We ran HSEsol on As1 Sc4 Se4 (C2/m) and found that its density of states within about 0.2 eV of the Fermi energy is 0.211 states/eV per atom.

We ran r²SCAN on Al1 B1 P1 Sb1 (Pm) and found that its density of states within about 0.2 eV of the Fermi energy is 0.086 states/eV per atom.